Computed values

At the r²SCAN level, Al_Ga (site 2 of 5) in Ga₇PdY₂ (space group P-4m2, #115) (substituted fraction x = 1/28) shows a substitutional energy of -0.04 eV. According to r²SCAN, Ta substituting for Ca in CaMgLa2 (space group P4/mmm) (1 in 8) has a N(E) within ~0.4 eV of E_F of 1.181 states/eV per atom. At the r²SCAN level, neutral V_W in Ir₆FeW (space group P4/mmm, #123) (32-atom cell, μ_i = μ_i(pure element)) shows a defect formation energy of 4.23 eV. At the BEEF-vdW level, Nb12Ga6BC5 (space group P-31m) (remark: doubtful) shows an enthalpy of mixing ΔH_mix from the P63/mmc end members Nb₂GaC and Nb₂GaB of -6.881 meV atom⁻¹.